DFT results

formula	symmetry	system	theory	remark	out-of-plane expansion at the sheet [Å]
Cu	Fm-3m	cleavage through a sheet of Ga on Cu sites in the (111) plane, 4.52 Ga per nm² or 1 per 4 primitive cells of the plane, neutral cell, cut between atomic planes 2.06 Å apart, with Ga in the crystal before cleaving	r2SCAN	estimated from the stress that remains	0.04